Simulation summary

[DFT-PBEsol] adsorbed platinum cluster of 5 atoms on clean RuAl(110), lowest-energy 3D or upright configuration: shortest Pt-Pt distance within the cluster = 2.64 Å, shortest distance to a surface Al atom = 2.43 Å, net Bader charge on the cluster = -2.30 e, net Hirshfeld spin moment on the cluster = 0.0 μB, adhesion energy against the free cluster frozen in this shape (positive if bound) = 14.67 eV